Computed values

formula & symmetry & method & result \\
\hline
orthorhombic WLa$_{2}$O$_{6}$ & No. 61 & r2SCAN+rVV10 & density 7.47 g/cc; crystal binding energy relative to isolated atoms 7.07 eV atom⁻¹ \\
orthorhombic B$_{2}$TeS$_{2}$ & No. 63 & r2SCAN+rVV10 & ΔE$_{f}$ -0.12 eV atom⁻¹ \\
orthorhombic MnGeTe$_{2}$ & No. 31 & r2SCAN+rVV10 & magnetic moment 0.00 μB/atom \\
triclinic Ti$_{3}$Pd$_{5}$Mg$_{3}$O$_{19}$ & No. 2 & r2SCAN+U & K$_{0}$ 94 GPa \\
orthorhombic OsBa$_{2}$O$_{3}$N & No. 63 & the RPA on the volume (on r2SCAN's orbitals) & RPA equilibrium volume 15.11 Å^3/atom \\
trigonal IrCo$_{2}$Fe$_{3}$ & No. 164 & r2SCAN+rVV10 & V/N 12.2 Å^3/atom \\
monoclinic Rh$_{2}$GeS$_{5}$ & No. 5 & r2SCAN+rVV10 & density 4.73 g/cc; E$_{hull}$ (compound itself excluded from the hull) 28 meV atom⁻¹; crystal binding energy relative to isolated atoms 4.41 eV atom⁻¹ \\
La3TiO6 & P1 & r2SCAN+U & density 6.45 g/cc; E$_{hull}$ (compound itself excluded from the hull) 54 meV atom⁻¹ \\
Mg2Al2O5 & P2/m & DFT (r2SCAN) & V/N 9.4 Å^3/atom \\
monoclinic Fe$_{10}$CoMg$_{4}$O$_{20}$ & No. 15 & r2SCAN+U & V/N 10.5 Å^3/atom \\
CaCo3B2 & P6/mmm & DFT (r2SCAN) & V/N 10.6 Å^3/atom \\
Nb3CrMn2Ge3 & Amm2 & DFT (LDA) & V/N 13.9 Å^3/atom \\